Calculated properties

BaNp2F8 (C2/m, #12) by r²SCAN+U → average Bader charge of Ba 1.76 e, average Bader charge of Np 2.37 e, average Bader charge of F -0.81 e
Y2FeAlC (P4/mmm) by r²SCAN → average Bader charge of Y 1.61 e, average Bader charge of Fe 0.02 e, average Bader charge of Al -1.39 e, average Bader charge of C -1.84 e
Sc2HfAuN (P4/mmm) by r²SCAN → average Bader charge of Sc 1.59 e, average Bader charge of Hf 1.63 e, average Bader charge of Au -2.78 e, average Bader charge of N -2.04 e
Mg8PtGa2 (C2/m, #12) by r²SCAN → average Bader charge of Mg 1.44 e, average Bader charge of Pt -4.80 e, average Bader charge of Ga -3.37 e